F-covered NiAl(110) at a coverage of 8.7 F atoms/nm², starting from the clean surface, reaction HF(g) → F(surface) + 1/2 H2(g), 0.92 nm² surface cell by r2SCAN+rVV10 (remark: this method missed its lab check; a rebuilt layer, which a real surface needn't reach) => mean energy change of the reaction on going from zero to this coverage -1.55 eV
initially clean Mo(110) after adsorption of 10.7 Br atoms per nm², reaction HBr(g) → Br(surface) + 1/2 H2(g), 0.84 nm² surface cell by r2SCAN+rVV10 (remark: this method missed its lab check) => mean energy change of the reaction on going from zero to this coverage -1.69 eV
TiN(111), with a full layer of O in the places of the next N, after adsorbing 9.7 Cl per nm², reaction HCl(g) → Cl(surface) + 1/2 H2(g), 0.93 nm² surface cell by r2SCAN+rVV10 (remark: not checked against measurements; a rebuilt layer, which a real surface needn't reach) => mean energy change of the reaction on going from zero to this coverage -0.61 eV
hydroxylated m-HfO2(001) (7.6 bridging OH/nm²) after adsorption of 1.9 HCl/nm², reaction HCl(g) → HCl(surface, split or whole), 1.05 nm² surface cell by r2SCAN+rVV10 (remark: not checked against measurements) => mean energy change of the reaction on going from zero to this coverage -1.74 eV, average ΔE of reaction over the coverage range from 0.9 per nm² to the present coverage -1.80 eV
hydroxylated anatase TiO2(001), with 4.7 terminal OH per nm², after replacing 1.6 OH per nm² by Cl, reaction OH(surface) + HCl(g) → Cl(surface) + H2O(g), 1.28 nm² cell by r2SCAN+rVV10 (remark: not checked against measurements) => mean energy change of the reaction on going from zero to this coverage -0.05 eV, average ΔE of reaction over the coverage range from 0.8 per nm² to the present coverage -0.01 eV
Si(110), H-capped at every top Si atom, with Cl in place of 2.4 H per nm², reaction H(surface) + HCl(g) → Cl(surface) + H2(g), 1.25 nm² surface cell by rev-vdW-DF2//r2SCAN+rVV10 (remark: r2SCAN+rVV10 missed its lab check on metals) => mean energy change of the reaction on going from zero to this coverage -0.83 eV, average ΔE of reaction over the coverage range from 0.8 per nm² to the present coverage -0.83 eV
rearranged NH2/NH-terminated amorphous Si3N4 after replacement of 3.4 NH2/nm² with Br, reaction NH2(surface) + HBr(g) → Br(surface) + NH3(g), 1.16 nm² surface cell by RPBE//r2SCAN+rVV10 (remark: not checked against measurements; a rebuilt layer, which a real surface needn't reach; its edge-sharing tetrahedra may be unusually reactive; one patch of a glass that a learned potential made) => mean energy change of the reaction on going from zero to this coverage -0.36 eV, average ΔE of reaction over the coverage range from 2.6 per nm² to the present coverage -0.42 eV
initially bare Ge(100), with buckled dimers (p(2×2)), after adsorbing 6.3 N per nm², reaction 1/2 N2(g) → N(surface), 1.28 nm² cell by rev-vdW-DF2//r2SCAN+rVV10 (remark: r2SCAN+rVV10 missed its lab check on metals; a rebuilt layer, which a real surface needn't reach) => mean energy change of the reaction on going from zero to this coverage 0.17 eV, average ΔE of reaction over the coverage range from 3.1 per nm² to the present coverage 0.19 eV
initially clean Al(110) after adsorption of 6.7 S atoms per nm², reaction S(g) → S(surface), 0.90 nm² surface cell by rev-vdW-DF2//r2SCAN+rVV10 (remark: r2SCAN+rVV10 missed its lab check; a rebuilt layer, which a real surface needn't reach) => mean energy change of the reaction on going from zero to this coverage -5.08 eV
GaN(0001) with every outermost Ga singly capped (OH:H2O = 3:1), following OH → Cl ligand exchange at 8.6 nm⁻², reaction OH(surface) + HCl(g) → Cl(surface) + H2O(g), 1.05 nm² surface cell by RPBE//r2SCAN+rVV10 (remark: not checked against measurements; a rebuilt layer, which a real surface needn't reach; the polar slab has an unscreened field; the starting surface has a lower form) => mean energy change of the reaction on going from zero to this coverage -0.19 eV, average ΔE of reaction over the coverage range from 5.7 per nm² to the present coverage 0.23 eV
initially bare α-quartz SiO2(0001), closed by siloxane bridges, after replacing 7.0 O per nm² by 2 F each, reaction O(surface) + F2(g) → 2 F(surface) + 1/2 O2(g), 1.44 nm² cell by r2SCAN+rVV10 (remark: not checked against measurements; a rebuilt layer, which a real surface needn't reach) => mean energy change of the reaction on going from zero to this coverage -4.55 eV
initially bare RuO2(110), after replacing 7.7 O per nm² by 2 Cl each, reaction O(surface) + Cl2(g) → 2 Cl(surface) + 1/2 O2(g), 1.18 nm² surface cell by rev-vdW-DF2//r2SCAN+rVV10 (remark: not checked against measurements; a rebuilt layer, which a real surface needn't reach; its electronic state is in doubt) => mean energy change of the reaction on going from zero to this coverage -0.37 eV
initially bare AlN(10-10), after adsorbing 13.0 H per nm², reaction H(g) → H(surface), 0.93 nm² cell by RPBE//r2SCAN+rVV10 (remark: not checked against measurements) => mean energy change of the reaction on going from zero to this coverage -2.98 eV
initially bare Si0.5Ge0.5(100), with buckled dimers (p(2×2)), after adsorbing 9.8 Br per nm², reaction Br(g) → Br(surface), 1.23 nm² cell by HSE06//r2SCAN+rVV10 (remark: r2SCAN+rVV10 missed its lab check on metals; a rebuilt layer, which a real surface needn't reach; one random arrangement of the alloy) => mean energy change of the reaction on going from zero to this coverage -2.63 eV
initially clean Cu(111) after adsorption of 4.6 Cl atoms per nm², reaction Cl(g) → Cl(surface), 0.66 nm² surface cell by rev-vdW-DF2//r2SCAN+rVV10 (remark: r2SCAN+rVV10 missed its lab check) => mean energy change of the reaction on going from zero to this coverage -3.36 eV
initially clean bixbyite In2O3(111) with 1.7 O atoms per nm² each replaced by 2 Cl, reaction O(surface) + Cl2(g) → 2 Cl(surface) + 1/2 O2(g), 1.78 nm² surface cell by r2SCAN+rVV10 (remark: not checked against measurements) => mean energy change of the reaction on going from zero to this coverage -2.54 eV
rearranged form of bare C54-TiSi2(001), after adsorbing 0.6 H per nm², reaction H(g) → H(surface), 1.57 nm² cell by r2SCAN+rVV10 (remark: not checked against measurements) => mean energy change of the reaction on going from zero to this coverage -2.71 eV
4H-SiC(0001), with one H on each top Si atom, after adsorbing 2.0 O per nm², reaction 1/2 O2(g) → O(surface), 0.98 nm² surface cell by HSE06//r2SCAN+rVV10 (remark: r2SCAN+rVV10 missed its lab check on metals; a rebuilt layer, which a real surface needn't reach; on the hexagonally stacked one of this polytype's two terraces) => mean energy change of the reaction on going from zero to this coverage -3.40 eV, average ΔE of reaction over the coverage range from 1.0 per nm² to the present coverage -3.47 eV
initially clean W(110) after adsorption of 10.6 H atoms per nm², reaction 1/2 H2(g) → H(surface), 0.85 nm² surface cell by rev-vdW-DF2//r2SCAN+rVV10 (remark: r2SCAN+rVV10 missed its lab check) => mean energy change of the reaction on going from zero to this coverage -0.73 eV, average ΔE of reaction over the coverage range from 7.1 per nm² to the present coverage -0.73 eV
initially clean Ru(0001) after adsorption of 11.9 O atoms per nm², reaction 1/2 O2(g) → O(surface), 0.76 nm² surface cell by RPBE//r2SCAN+rVV10 (remark: r2SCAN+rVV10 missed its lab check) => mean energy change of the reaction on going from zero to this coverage -2.04 eV, average ΔE of reaction over the coverage range from 7.9 per nm² to the present coverage -1.55 eV
surface obtained from bare monoclinic ZrO2(-111) by removing 6.8 O per nm² and filling the vacated sites with S, reaction O(surface) + H2S(g) → S(surface) + H2O(g), 1.33 nm² surface cell by rev-vdW-DF2//r2SCAN+rVV10 (remark: not checked against measurements) => mean energy change of the reaction on going from zero to this coverage 0.28 eV, average ΔE of reaction over the coverage range from 5.3 per nm² to the present coverage 0.69 eV
initially bare diamond(100), with symmetric dimers (2×1), after adsorbing 4.0 F per nm², reaction 1/2 F2(g) → F(surface), 1.01 nm² cell by HSE06//r2SCAN+rVV10 (remark: r2SCAN+rVV10 missed its lab check on metals; r2SCAN+rVV10's magnetism here may be an artefact) => mean energy change of the reaction on going from zero to this coverage -3.92 eV, average ΔE of reaction over the coverage range from 2.0 per nm² to the present coverage -3.92 eV
restructured amorphous InGaZnO4 bearing OH groups, of which 3.4 per nm² have been replaced with fluorine, reaction OH(surface) + HF(g) → F(surface) + H2O(g), 1.16 nm² surface cell by rev-vdW-DF2//r2SCAN+rVV10 (remark: not checked against measurements; one patch of a glass that a learned potential made) => mean energy change of the reaction on going from zero to this coverage -0.22 eV, average ΔE of reaction over the coverage range from 1.7 per nm² to the present coverage -0.07 eV
fluorinated α-Al2O3(0001), with 15.3 bridging F per nm², after replacing 0.7 O per nm² by 2 F each, reaction O(surface) + F2(g) → 2 F(surface) + 1/2 O2(g), 1.37 nm² surface cell by HSE06//r2SCAN+rVV10 (remark: not checked against measurements; a rebuilt layer, which a real surface needn't reach) => mean energy change of the reaction on going from zero to this coverage -3.23 eV
initially bare Ni(100), after adsorbing 8.3 S per nm², reaction S(g) → S(surface), 0.96 nm² cell by r2SCAN+rVV10 (remark: this method missed its lab check) => mean energy change of the reaction on going from zero to this coverage -5.73 eV
initially clean (10-10) facet of wurtzite-phase ZnO with HCl adsorbed to an areal density of 6.0 × 10¹⁴ cm⁻², reaction HCl(g) → HCl(surface, split or whole), 1.34 nm² surface cell by HSE06//r2SCAN+rVV10 (remark: not checked against measurements) => mean energy change of the reaction on going from zero to this coverage -1.77 eV, average ΔE of reaction over the coverage range from 4.5 per nm² to the present coverage -0.98 eV
rearranged form of fluorinated β-Ga2O3(010), with terminal F and bridging F, after replacing 4.4 O per nm² by 2 F each, reaction O(surface) + 2 HF(g) → 2 F(surface) + H2O(g), 1.37 nm² cell by RPBE//r2SCAN+rVV10 (remark: not checked against measurements; a rebuilt layer, which a real surface needn't reach) => mean energy change of the reaction on going from zero to this coverage -0.66 eV, average ΔE of reaction over the coverage range from 2.9 per nm² to the present coverage -0.59 eV